First-principles data

| crystal | system | method | remark | result |
|---|---|---|---|---|
| scission of surface-bound Rh(C2H4)F5 into surface-bound RhF5 and C2H4 on the Al/Rh termination of RhAl(110) | - | rev-vdW-DF2 | this method missed its lab check; only an estimate, as no saddle converged; further bonds break past the saddle | activation barrier from the adsorbed reactant 1.09 eV |
| InAs (F-43m) with Si on 1.56% of the In sites (2.8×10²⁰ cm⁻³) | periodic array of neutral dopants, at the undoped r2SCAN+rVV10 lattice, no spin-orbit coupling | LAK on r²SCAN geometries | not checked against measurements | band velocity relative to the undoped band's (corrected for the array's band folding, at the Fermi surface) 0.98; spectral weight kept by the unfolded band (at the Fermi surface) 89 %; share of the band on Si (at the Fermi surface) 4.3 %; share of the band on the replaced atom before doping (at the Fermi surface) 0.9 % |
| monoclinic HfO2 | Ti_{Hf}-C_{O} associate, net charge +2, oxygen site of coordination number 3, defect symmetry C1 | HSE06 at r²SCAN's lattice | - | mean distance from C to 2 O neighbours (for the defect's C) 1.458 Å |
| bare C54 TiSi2(001) surface | tricarbonyl(trimethylenemethane)ruthenium adsorbed on a full inhibitor layer of butanal (bound by butanal → C4H7O* + H*; 3.8 per nm²), less one molecule per cell,, lateral cell area: 1.57 nm² | r²SCAN+rVV10 | not checked against measurements; the inhibitors move aside, over an unknown barrier; the slab has a lower form | molecular adsorption energy (negative if bound) -0.68 eV |